## HBr bound to hydroxylated α-Al2O3(0001), areal density of bridging OH 15.3/nm², adsorbed without dissociation, 0.73/nm²
HSE06-D3//r²SCAN+rVV10 results
remark: not checked against measurements; at best metastable, as a reacted form is lower in r2SCAN+rVV10
adsorption energy (negative if bound): -0.42 eV